Calculated properties

[optB88-vdW//rev-vdW-DF2] MoO2I2 + Zn → MoO2I + ZnI reaction with all species adsorbed on Mo(110) (remark: the same calculation in rev-vdW-DF2 missed its lab check; the barrier may be too low, as DFT didn't follow the whole path): activation barrier from the separately adsorbed reactants = 1.03 eV
[rev-vdW-DF2] reaction Ru(C2H5)Cp(CO)2* + O* → Ru(cyclo[CCHCHCHCH])(C2H5)(CO)2* + OH* on Ru(10-11) (remark: this method missed its lab check; a lower minimum lies just before the saddle): activation barrier from the separately adsorbed reactants = 0.71 eV